Simulation summary

When Y2Al3GaN6 (P1, triclinic) is calculated with r²SCAN+rVV10 (remark: doubtful: it includes the strain energy of another functional's geometry), the energy of formation is -1.6 eV per atom.

We ran vdW-DF2 on a nanosheet of GeSb2Se4 (R3m, rhombohedral) (1 layer) and found that its energy of formation is -0.2 eV per atom.

When AuCu3Sn4 (P-3m1) is calculated with DFT-PBEsol, the energy of formation is -0.1 eV per atom.

When BiSbTe3 (R3m, rhombohedral) is calculated with PET-OMat-S+D3(BJ) (machine-learned potential), the energy of formation is -0.2 eV per atom.

We ran DFT-PBE on Ba2SrHfTi2O9 (P3m1, trigonal) and found that its energy of formation is -3.2 eV per atom.

When fluorite-type nickel disilicide is calculated with DFT-PBE (remark: doubtful: it includes the strain energy of another functional's geometry), the energy of formation is -0.3 eV per atom. When NiSi2 (Fm-3m) is measured, the formation enthalpy is -20.7 kcal/mol (CaF2 type).

We ran MACE-MPA-0 (machine-learned potential) on CoNiGeSi (P21, monoclinic) and found that its energy of formation is -0.4 eV per atom.

When rhombohedral molybdenum disulfide is calculated with PET-OMat-S+D3(BJ) (machine-learned potential), the energy of formation is -1.0 eV per atom. When MoS2 (P63/mmc) is measured, the formation enthalpy is -64.96 kcal/mol, or -0.939 eV/atom.